Simulation summary

compound  symmetry  system  functional  remark  me* [m₀]
NaPbHfNbO6  No. 216  -  DFT (r2SCAN)  doubtful  0.58
Rb2VSeCl5  No. 107  -  DFT (LDA)  doubtful  2.41
KRhSe2  R-3m  +1% uniaxial strain along [0001]  mBJ  -  0.44
La2Te2HF  No. 187  -  BLYP  -  0.63
La2Zr2O7  No. 12  +1.5% biaxial strain in the (001) plane  DFT (PBEsol)  -  0.54
C22H12N2O2S  No. 2  at 3 GPa  rVV10  doubtful  4.08
C18H10Cl2  No. 2  at 2 GPa  HISS  doubtful  3.50
RbCl2  No. 139  +1.5% biaxial strain in the (110) plane  AM05  -  1.42
C5H7N11O6  No. 2  at 2 GPa  r2SCAN+D4  doubtful  5.25
Rb5AuO2Se  No. 123  -  DFT (PBEsol)  doubtful  0.93
Rb3KCu2As2  Pm  -  AM05  -  0.27
WMo3S6Se2  No. 44  -  GFN1-xTB (tight binding)  doubtful: it relaxed to a cell whose proportions differ from the given one's by over 8%  0.82